Computed values

| compound | symmetry | functional | theoretical bandgap [eV] |
|---|---|---|---|
| monoclinic MnCrOF2 | #4 | r2SCAN+U | 2.01 |
| tetragonal Li2Ni5MnO8 | #131 | r2SCAN+U | 1.46 |
| LiAl3B6O12(OH)4 | R3m | r²SCAN | 7.64 |
| rhombohedral Ba2Hg6Sc3CrOs4O24 | #148 | HSE06 | 1.46 |
| orthorhombic Cs2Mg3Te4 | #72 | r2SCAN+rVV10 | 3.00 |
| monoclinic Hg3Cd4Te6I2 | #8 | r2SCAN+rVV10 | 0.87 |
| triclinic Nb2SiO5 | #2 | r²SCAN | 0.67 |
| monoclinic Te2S3 | #4 | r2SCAN+rVV10 | 0.54 |
| CuPt3CrS5 | Imm2 | r2SCAN+rVV10 | 0.00 |
| tetragonal Ba4Mn2TiSnO11 | #131 | HSE06 | 1.72 |
| Rh4PtZn4Ge | R-3m | r²SCAN | 0.00 |
| rhombohedral K2ZnP | #166 | HSE06 | 1.82 |